Compound, Space group, System, Theory, Workfunction [eV]
Ti4Ru5Ge, #123, "(101) facet, thickness t = 9.0 Å", HISS, 3.54
TaMoNiAl, #216, "(110) facet, thickness t = 10.8 Å", r²SCAN+rVV10, 4.56
UGe3, #221, "(111) facet, thickness t = 9.6 Å", r2SCAN meta-GGA, 4.08
Nb6CN2, #162, "(10-10) facet, thickness t = 9.2 Å", vdW-DF3-opt2, 3.89